Relaxed structures from a DFT study of Zn on Ga's site at the Ga core of the perfect 60° dislocation in GaAs (F-43m)

They can include metastable forms and reference structures, such as a clean host or a free molecule. Learned potentials proposed many of the starting structures, and made any amorphous part.

The defect in the dipole's cell (As288Ga287Zn, charge +1), relaxed in r2SCAN:
576
Lattice="18.9511 -19.7375 -0.8986 22.6495 19.7375 0.508 0 0 16.0337" pbc="T T T"
As 24.831 -0.435 -0.23
As 23.011 -3.708 0.007
Ga 18.336 -2.876 -0.011
Ga 25.321 -2.876 0.011
Ga 23.184 -6.173 0.136
As 16.095 -3.75 0.077
As 20.643 -16.862 0.211
Ga 23.022 -16.024 0.205
As 23.19 -13.558 0.235
Ga 25.555 -12.763 0.248
As 25.609 -10.273 0.227
Ga 20.93 -9.453 0.22
As 20.874 -6.991 0.158
As 27.962 -6.919 0.199
Ga 16.27 -6.192 0.218
As 30.345 -3.437 0.172
Ga 16.117 -16.042 0.266
As 16.276 -13.585 0.33
Ga 18.58 -12.744 0.265
As 18.625 -10.286 0.266
Ga 27.957 -9.435 0.265
Ga 30.309 -5.986 0.259
Ga 14.071 -9.482 0.385
As 14.013 -7.058 0.387
Ga 11.644 -3.014 0.405
As 11.137 -0.641 0.374
As 11.787 -10.29 0.515
Ga 32.914 -2.762 0.476
Ga 9.476 -6.368 0.619
As 7.163 -7.049 0.726
As 9.471 -3.986 0.745
As 40.427 -0.437 0.665
As 33.508 -0.325 0.741
Ga 35.911 0.43 0.689
As 36.459 2.86 0.842
Ga 5.171 -2.853 0.876
Ga 1.193 0.439 1.047
Ga 32.141 3.971 1.017
Ga 34.445 7.041 0.965
As 5.707 -0.437 1.071
Ga 8.13 0.337 1.065
As 8.821 2.747 1.135
As 32.13 6.359 1.071
As 29.905 3.111 1.159
As 11.316 6.007 1.247
Ga 27.566 7.073 1.244
Ga 29.816 10.28 1.166
Ga 11.357 3.459 1.263
Ga 13.652 6.931 1.323
As 13.658 9.449 1.269
As 27.524 9.494 1.26
Ga 16.005 10.272 1.349
Ga 25.332 13.589 1.34
Ga 25.457 3.736 1.419
As 18.406 6.152 1.407
As 25.316 6.183 1.356
Ga 20.713 6.981 1.404
As 20.67 9.443 1.375
Ga 22.974 10.28 1.351
As 23.029 12.738 1.379
As 16.068 12.754 1.353
Ga 18.423 13.558 1.397
As 25.506 16.042 1.42
As 14.445 -0.536 1.541
As 16.254 2.837 1.462
As 23.217 2.856 1.51
Ga 18.559 3.686 1.493
As 18.629 16.023 1.458
Ga 20.994 16.86 1.467
As 21.368 -0.44 1.748
Ga 16.678 0.39 1.665
Ga 23.631 0.416 1.732
As 28.282 -0.365 1.772
As 19.516 -3.713 2.016
Ga 21.797 -2.882 1.981
As 26.608 -3.658 2.057
Ga 14.93 -2.921 2.062
Ga 28.963 -2.783 2.106
Ga 30.279 0.897 2.066
Ga 19.532 -16.026 2.221
Ga 22.041 -12.734 2.239
As 22.095 -10.268 2.226
Ga 24.427 -9.452 2.221
As 17.421 -7.012 2.223
As 24.392 -6.976 2.156
Ga 19.702 -6.17 2.153
Ga 26.723 -6.138 2.179
As 17.197 -16.887 2.261
As 19.71 -13.566 2.263
Ga 15.181 -12.734 2.346
As 29.121 -10.315 2.289
Ga 17.486 -9.461 2.274
As 31.48 -6.886 2.3
As 15.201 -10.297 2.376
Ga 12.872 -6.264 2.407
As 12.746 -3.851 2.391
Ga 10.641 -9.522 2.541
Ga 33.861 -6.124 2.45
As 34.021 -3.64 2.511
As 10.615 -7.123 2.598
Ga 36.454 -2.871 2.568
As 36.971 -0.435 2.69
Ga 39.347 0.413 2.677
Ga 6.075 -6.206 2.753
Ga 8.462 -3.089 2.79
Ga 32.58 0.717 2.786
As 6.161 -3.775 2.857
Ga 35.461 3.782 2.862
As 35.54 6.206 2.949
As 2.271 -0.414 3.047
As 33.171 3.078 2.989
As 9.045 -0.723 3.091
Ga 4.647 0.439 3.075
As 5.203 2.866 3.106
Ga 7.652 3.625 3.134
Ga 30.997 7.116 3.096
Ga 28.768 3.902 3.179
As 7.761 6.115 3.159
As 28.718 6.31 3.234
Ga 10.141 6.896 3.23
As 30.965 9.517 3.15
As 12.668 2.71 3.306
As 24.114 9.454 3.348
Ga 12.492 10.324 3.254
Ga 26.395 10.304 3.279
As 26.428 12.741 3.328
Ga 13.146 0.243 3.424
As 26.604 2.907 3.431
Ga 14.989 3.641 3.422
As 14.879 6.125 3.352
As 21.884 6.156 3.414
Ga 17.208 6.965 3.398
Ga 24.165 7.003 3.364
As 17.182 9.44 3.361
Ga 19.51 10.262 3.38
As 19.575 12.728 3.397
Ga 21.902 13.563 3.393
Ga 24.435 16.889 3.44
As 19.77 2.856 3.523
Ga 22.048 3.699 3.498
As 22.104 16.023 3.462
As 17.9 -0.442 3.717
Ga 20.166 0.409 3.712
Ga 27.058 0.488 3.729
As 24.831 -0.435 3.779
As 23.017 -3.707 4.014
Ga 18.335 -2.877 3.997
Ga 25.33 -2.875 4.018
Ga 23.186 -6.172 4.144
As 16.094 -3.75 4.085
As 20.642 -16.861 4.219
Ga 23.022 -16.024 4.213
As 23.19 -13.557 4.243
As 25.609 -10.273 4.235
Ga 20.931 -9.453 4.228
As 20.876 -6.99 4.166
As 27.962 -6.92 4.21
Ga 16.269 -6.193 4.226
As 30.34 -3.439 4.193
Ga 16.118 -16.042 4.276
As 16.276 -13.586 4.339
Ga 25.556 -12.763 4.257
Ga 18.58 -12.744 4.274
As 18.625 -10.286 4.275
Ga 27.958 -9.437 4.275
Ga 30.309 -5.994 4.276
Ga 14.071 -9.483 4.393
As 14.012 -7.059 4.394
Ga 11.644 -3.013 4.414
As 11.136 -0.64 4.385
As 11.786 -10.292 4.523
Ga 32.883 -2.749 4.503
Ga 9.476 -6.367 4.628
As 7.163 -7.048 4.735
As 40.426 -0.437 4.676
Ga 35.91 0.433 4.706
As 9.47 -3.985 4.754
As 33.503 -0.324 4.756
Ga 5.174 -2.853 4.885
As 36.458 2.861 4.851
Ga 32.142 3.963 5.022
Ga 34.444 7.038 4.973
As 5.709 -0.437 5.08
Ga 8.132 0.337 5.074
Ga 1.194 0.439 5.056
As 8.821 2.747 5.144
As 32.131 6.352 5.077
As 29.905 3.107 5.167
Ga 29.815 10.282 5.175
Ga 11.357 3.457 5.272
As 11.316 6.006 5.256
Ga 13.653 6.927 5.333
Ga 27.565 7.073 5.255
As 13.659 9.446 5.28
As 27.523 9.494 5.269
Ga 25.334 13.589 5.348
Ga 25.457 3.736 5.431
As 18.408 6.148 5.416
As 25.316 6.183 5.365
Ga 20.714 6.979 5.413
As 20.672 9.441 5.384
Ga 16.005 10.27 5.356
Ga 22.975 10.279 5.359
As 23.032 12.737 5.388
As 16.067 12.756 5.361
Ga 18.426 13.554 5.404
As 25.509 16.042 5.43
As 14.445 -0.537 5.549
As 16.254 2.836 5.47
As 23.217 2.856 5.519
Ga 18.559 3.684 5.502
As 18.627 16.02 5.469
Ga 20.997 16.86 5.474
Ga 16.677 0.39 5.674
Ga 23.632 0.415 5.743
As 21.368 -0.44 5.756
As 28.281 -0.367 5.786
As 19.516 -3.714 6.023
Ga 21.797 -2.883 5.986
As 26.607 -3.659 6.067
Ga 14.929 -2.922 6.07
Ga 28.962 -2.784 6.137
Ga 30.276 0.895 6.083
Ga 19.531 -16.026 6.23
Ga 22.04 -12.734 6.247
As 22.094 -10.268 6.235
Ga 24.427 -9.453 6.229
As 17.421 -7.012 6.231
As 24.391 -6.977 6.164
Ga 19.701 -6.171 6.161
Ga 26.722 -6.139 6.191
As 17.196 -16.888 6.271
As 19.71 -13.566 6.272
As 29.12 -10.316 6.299
Ga 17.485 -9.461 6.283
As 31.479 -6.888 6.314
Ga 15.18 -12.734 6.355
As 15.201 -10.298 6.384
Ga 12.872 -6.265 6.415
As 12.746 -3.852 6.399
Ga 10.641 -9.523 6.549
Ga 33.86 -6.126 6.462
As 34.017 -3.642 6.51
As 10.615 -7.124 6.606
Ga 36.451 -2.872 6.579
As 36.965 -0.435 6.704
Ga 39.343 0.412 6.688
Ga 6.075 -6.206 6.762
Ga 8.462 -3.089 6.799
Ga 32.574 0.716 6.81
As 6.161 -3.775 6.867
Ga 35.46 3.781 6.874
As 33.17 3.077 6.998
As 35.539 6.205 6.958
As 9.044 -0.723 7.101
As 2.27 -0.414 7.055
Ga 4.646 0.439 7.082
As 5.203 2.865 7.114
Ga 7.652 3.625 7.142
Ga 30.997 7.114 7.102
Ga 28.772 3.896 7.193
As 7.76 6.115 7.167
As 28.719 6.306 7.243
Ga 10.141 6.895 7.239
As 30.965 9.515 7.157
As 12.668 2.709 7.315
Ga 12.491 10.322 7.265
Ga 26.395 10.305 7.288
As 26.428 12.741 7.338
Ga 13.147 0.243 7.432
As 26.606 2.905 7.441
Ga 14.989 3.64 7.431
As 14.879 6.124 7.362
As 21.884 6.156 7.423
Ga 17.208 6.964 7.405
Ga 24.164 7.003 7.373
As 17.182 9.439 7.368
As 24.114 9.454 7.357
Ga 19.509 10.262 7.387
As 19.575 12.728 7.406
Ga 21.902 13.563 7.4
Ga 24.434 16.889 7.447
As 19.769 2.856 7.532
Ga 22.047 3.699 7.507
As 22.103 16.023 7.47
As 17.899 -0.442 7.725
Ga 20.165 0.409 7.721
Ga 27.062 0.485 7.748
As 24.832 -0.436 7.788
As 23.011 -3.709 8.02
Ga 18.336 -2.877 8.004
Ga 25.322 -2.877 8.026
As 16.095 -3.751 8.093
As 20.641 -16.862 8.227
Ga 23.021 -16.025 8.221
As 25.608 -10.274 8.244
Ga 20.93 -9.454 8.236
As 20.874 -6.991 8.173
As 27.961 -6.921 8.22
Ga 16.27 -6.193 8.234
Ga 23.183 -6.174 8.152
As 30.339 -3.439 8.212
Ga 16.115 -16.043 8.287
As 16.275 -13.586 8.347
As 23.189 -13.558 8.251
Ga 25.555 -12.763 8.266
Ga 18.579 -12.744 8.282
As 18.624 -10.286 8.283
Ga 27.956 -9.437 8.285
Ga 30.307 -5.99 8.291
Ga 14.071 -9.483 8.402
As 14.013 -7.06 8.403
Ga 11.644 -3.015 8.422
As 11.137 -0.641 8.393
As 11.786 -10.292 8.531
Ga 32.905 -2.768 8.531
Ga 9.476 -6.368 8.636
As 7.163 -7.05 8.743
As 40.424 -0.438 8.684
Ga 35.901 0.43 8.725
As 9.471 -3.986 8.763
As 33.495 -0.327 8.777
Ga 5.171 -2.853 8.894
As 36.456 2.859 8.862
Ga 32.139 3.965 9.029
Ga 34.444 7.038 8.981
As 5.707 -0.437 9.089
Ga 8.13 0.337 9.083
Ga 1.191 0.438 9.064
As 32.13 6.354 9.084
As 8.821 2.747 9.152
As 29.909 3.093 9.177
Ga 29.816 10.28 9.183
Ga 11.357 3.458 9.28
As 11.316 6.005 9.265
Ga 13.652 6.929 9.342
Ga 27.566 7.073 9.262
As 13.658 9.446 9.291
As 27.524 9.494 9.277
Ga 25.457 3.736 9.438
As 18.406 6.151 9.426
As 25.316 6.183 9.373
Ga 20.713 6.981 9.422
As 20.67 9.443 9.394
Ga 16.005 10.27 9.361
Ga 22.974 10.28 9.368
As 23.029 12.738 9.398
As 16.067 12.751 9.368
Ga 18.422 13.557 9.41
Ga 25.332 13.589 9.357
As 25.506 16.042 9.44
As 16.254 2.837 9.479
As 23.217 2.856 9.527
Ga 18.559 3.686 9.511
As 18.625 16.022 9.479
Ga 20.992 16.859 9.48
As 14.446 -0.537 9.558
Ga 16.678 0.39 9.682
As 21.368 -0.44 9.765
As 28.29 -0.374 9.795
Ga 23.631 0.414 9.751
As 19.516 -3.714 10.032
Ga 21.797 -2.883 9.995
As 26.592 -3.662 10.068
Ga 14.93 -2.922 10.078
Ga 30.292 0.883 10.115
Ga 19.528 -16.028 10.238
As 22.092 -10.27 10.243
Ga 24.424 -9.455 10.238
As 17.421 -7.012 10.24
As 24.386 -6.98 10.172
Ga 19.702 -6.171 10.169
Ga 26.716 -6.142 10.199
Ga 28.945 -2.804 10.159
As 17.195 -16.892 10.279
As 19.709 -13.568 10.28
Ga 22.039 -12.736 10.256
As 29.121 -10.315 10.308
Ga 17.486 -9.461 10.291
As 31.482 -6.88 10.325
Ga 15.181 -12.733 10.364
As 15.201 -10.296 10.392
Ga 12.873 -6.265 10.423
As 12.747 -3.853 10.407
Ga 33.865 -6.096 10.457
As 34 -3.637 10.545
Ga 10.641 -9.523 10.557
As 10.615 -7.124 10.614
Ga 36.41 -2.882 10.578
As 36.961 -0.442 10.718
Ga 39.332 0.408 10.695
Ga 6.075 -6.206 10.77
Ga 8.462 -3.089 10.807
As 6.161 -3.776 10.875
Ga 32.594 0.716 10.856
Ga 35.46 3.784 10.885
As 33.17 3.085 11.002
As 35.54 6.208 10.966
As 9.043 -0.723 11.11
As 2.268 -0.414 11.063
Ga 4.645 0.439 11.091
As 5.202 2.865 11.123
Ga 30.997 7.113 11.111
Ga 7.651 3.625 11.151
Ga 28.774 3.896 11.195
As 7.76 6.115 11.176
As 28.719 6.305 11.249
Ga 10.14 6.897 11.248
As 30.966 9.515 11.166
As 12.669 2.71 11.324
Ga 12.49 10.333 11.273
Ga 26.395 10.305 11.296
As 26.427 12.741 11.346
Ga 13.148 0.243 11.441
As 26.607 2.906 11.448
Ga 14.989 3.642 11.439
As 14.879 6.126 11.37
As 21.884 6.157 11.432
Ga 17.207 6.97 11.415
Ga 24.164 7.003 11.381
As 17.179 9.445 11.379
As 24.114 9.454 11.365
Ga 19.507 10.266 11.396
As 19.57 12.732 11.416
Ga 21.897 13.565 11.409
As 19.769 2.856 11.541
Ga 22.047 3.7 11.515
As 22.097 16.024 11.479
Ga 24.429 16.889 11.457
As 17.9 -0.442 11.734
Ga 20.166 0.409 11.729
Ga 27.063 0.486 11.746
As 24.833 -0.436 11.795
As 23.011 -3.708 12.03
Ga 18.336 -2.877 12.013
Ga 25.323 -2.878 12.034
As 16.095 -3.75 12.102
As 20.641 -16.863 12.236
Ga 23.02 -16.026 12.23
Ga 20.93 -9.453 12.245
As 20.874 -6.991 12.183
As 27.955 -6.928 12.225
Ga 16.27 -6.192 12.243
Ga 23.184 -6.174 12.16
As 30.323 -3.437 12.196
Ga 16.117 -16.04 12.294
As 23.188 -13.56 12.26
Ga 25.553 -12.765 12.274
Ga 18.58 -12.743 12.291
As 18.625 -10.285 12.292
As 25.605 -10.277 12.252
Ga 27.951 -9.439 12.292
Ga 30.287 -5.966 12.286
As 16.278 -13.583 12.356
Ga 14.071 -9.483 12.41
As 14.013 -7.059 12.411
Ga 11.645 -3.015 12.43
As 11.137 -0.642 12.399
As 11.787 -10.291 12.54
Zn 32.837 -2.755 12.513
Ga 9.477 -6.368 12.645
As 40.422 -0.439 12.691
Ga 35.882 0.444 12.727
As 7.164 -7.05 12.751
As 9.471 -3.986 12.771
As 33.533 -0.349 12.792
Ga 5.171 -2.854 12.902
As 36.463 2.865 12.871
Ga 32.142 3.965 13.038
Ga 34.444 7.04 12.99
As 5.706 -0.437 13.097
Ga 8.128 0.338 13.091
Ga 1.188 0.437 13.072
As 32.131 6.354 13.094
As 8.821 2.747 13.161
As 29.908 3.098 13.183
Ga 29.816 10.28 13.191
Ga 11.357 3.459 13.288
As 11.316 6.007 13.273
Ga 13.652 6.933 13.35
Ga 27.566 7.072 13.269
As 13.659 9.451 13.297
As 27.524 9.493 13.285
Ga 25.457 3.736 13.444
As 18.406 6.152 13.433
As 25.316 6.183 13.381
Ga 20.713 6.982 13.43
As 20.669 9.444 13.401
Ga 16.002 10.286 13.373
Ga 22.973 10.28 13.376
As 23.028 12.739 13.405
As 16.058 12.769 13.379
Ga 18.415 13.563 13.42
Ga 25.331 13.589 13.365
As 25.506 16.042 13.447
As 16.254 2.837 13.487
As 23.217 2.856 13.535
Ga 18.559 3.687 13.519
As 18.609 16.027 13.484
Ga 20.978 16.859 13.49
As 14.446 -0.537 13.566
Ga 16.678 0.39 13.691
As 21.368 -0.439 13.773
As 28.288 -0.368 13.797
Ga 23.632 0.415 13.757
As 19.516 -3.713 14.041
Ga 21.797 -2.882 14.004
As 26.591 -3.662 14.087
Ga 14.93 -2.921 14.087
Ga 28.944 -2.799 14.115
Ga 30.297 0.882 14.097
Ga 19.53 -16.027 14.246
Ga 24.425 -9.454 14.246
As 17.422 -7.011 14.248
As 24.387 -6.979 14.182
Ga 19.702 -6.17 14.178
Ga 26.717 -6.141 14.204
As 17.197 -16.89 14.286
As 19.71 -13.567 14.289
Ga 22.04 -12.735 14.264
As 22.093 -10.269 14.252
As 29.122 -10.313 14.314
Ga 17.486 -9.46 14.3
As 31.483 -6.874 14.319
Ga 15.182 -12.732 14.372
As 15.202 -10.295 14.401
Ga 12.873 -6.265 14.432
As 12.747 -3.852 14.416
Ga 33.865 -6.087 14.487
As 34.01 -3.622 14.505
Ga 10.641 -9.523 14.566
As 10.615 -7.124 14.623
Ga 36.417 -2.881 14.602
As 36.97 -0.441 14.711
Ga 39.338 0.409 14.703
Ga 6.075 -6.206 14.778
Ga 8.462 -3.089 14.815
Ga 32.609 0.729 14.795
As 6.161 -3.775 14.882
Ga 35.461 3.787 14.889
As 33.17 3.091 15.021
As 35.541 6.21 14.976
As 9.043 -0.722 15.117
As 2.269 -0.414 15.071
Ga 4.645 0.439 15.099
As 5.202 2.865 15.131
Ga 30.998 7.113 15.119
Ga 7.652 3.625 15.159
Ga 28.772 3.898 15.2
As 7.761 6.115 15.184
As 30.966 9.515 15.174
As 12.668 2.711 15.332
As 28.719 6.307 15.257
Ga 10.141 6.898 15.256
Ga 12.49 10.338 15.277
Ga 26.395 10.305 15.304
Ga 13.147 0.244 15.449
Ga 14.989 3.642 15.447
As 14.879 6.126 15.378
As 21.884 6.157 15.439
Ga 17.207 6.97 15.422
Ga 24.164 7.003 15.389
As 17.179 9.446 15.385
As 24.114 9.454 15.373
Ga 19.507 10.266 15.404
As 19.57 12.733 15.421
As 26.428 12.741 15.354
Ga 21.897 13.565 15.417
As 19.769 2.856 15.549
As 26.606 2.907 15.455
Ga 22.047 3.7 15.523
As 22.097 16.025 15.484
Ga 24.429 16.889 15.464
As 17.9 -0.442 15.742
Ga 20.166 0.409 15.737
Ga 27.06 0.487 15.746
